First-principles data

Task: estimate the r2SCAN+rVV10 result for Mg3Pt4In8 (space group Pm-3m).
Answer: magnetic moment per atom 0.00 Bohr magnetons per atom

Task: estimate the r²SCAN result for Cu2BeSiSe4 (space group Pc).
Answer: theoretical density 5.06 g/cc, formation energy ΔE_cp relative to the most competing phases 8 meV/atom and cohesive energy per atom 3.80 eV atom⁻¹

Q: What does GGA-PBEsol give for Sc2Ti2PN3 (space group P6_3/mmc)?
A: The theoretical density is 4.69 g/cc, the formation energy ΔE_cp relative to the most competing phases is 74 meV/atom and the electronic DOS g(E_F) is 0.43 per eV per atom.

Task: estimate the r2SCAN+rVV10 result for YThN2 (space group I41/amd).
Answer: mean atomic volume 16.0 Å³/atom